4H-silicon carbide, As substitutional on Si adjacent to a C vacancy, most stable geometry for each charge state
functional: r²SCAN
remark: not checked against measurements
transition level above valence band (0/-1): 2.05 eV
pressure coefficient of the transition level's height above the valence band (0/-1): -1 meV/GPa
pressure coefficient of the transition level's depth below the conduction band (0/-1): 3 meV/GPa